Calculated properties

AgTe2Se (I4/mmm), -4.5% uniaxial strain along [001] / DFT-r2SCAN / average transverse strain 1.547 %
cadmium gallium oxide Cd3Ga2O6 (R3m, No. 160), under uniaxial strain of +1.5% in the [11-20] direction / DFT-PBEsol / average transverse strain -0.652 %
Y2ScGaN4 (R-3m), -4.5% uniaxial strain along [1-100] / DFT-r2SCAN / average transverse strain 1.851 %
In2PSb (R3m, No. 160), under uniaxial strain of -1.2% in the [1-100] direction / DFT-PBE / average transverse strain 0.334 %
MgGd2Ge2 (P4/mbm), +0.75% uniaxial strain along [001] / DFT-PBE / average transverse strain -0.221 %
CaAgP (P-62m), +1.5% uniaxial strain along [0001] / DFT-PBE / average transverse strain -0.389 %
magnesium indium aluminum oxide MgInAlO4 (R3m, No. 160), under uniaxial strain of +2% in the [1-100] direction / DFT-PBEsol / average transverse strain -0.648 %
YCr6Ge6 (P6/mmm), +1% uniaxial strain along [0001] / DFT-PBEsol / average transverse strain -0.206 %
Mn3Co3Pt2 intermetallic (P-4m2, No. 115), under uniaxial strain of -0.5% in the [001] direction / DFT-PBE / average transverse strain 0.178 %
Th2Zn17-type Th2Co17, under uniaxial strain of +1.5% in the [11-20] direction / DFT-PBEsol / average transverse strain -0.456 %
TiTaWCo9 (P3m1), +1.2% uniaxial strain along [0001] / DFT-r2SCAN / average transverse strain -0.239 %
hafnium titanium nitride HfTi2N3 (P-3m1, No. 164), under uniaxial strain of -1% in the [0001] direction / DFT-PBEsol / average transverse strain 0.296 %
indium gallium aluminum nitride InGaAl2N4 (P-42m, No. 111), under uniaxial strain of -0.8% in the [001] direction / DFT-PBEsol / average transverse strain 0.292 %
WVS3Se (P3m1, No. 156), under uniaxial strain of +1% in the [11-20] direction / PBE+D3(BJ) / average transverse strain -0.187 %
niobium phosphide (NbP) (I4_1md, No. 109), under uniaxial strain of -1.5% in the [001] direction / DFT-PBE / average transverse strain 0.427 %
anti-K2NiF4-type Ba4Sb2O, under uniaxial strain of +1.5% in the [110] direction / DFT-r2SCAN / average transverse strain -0.368 %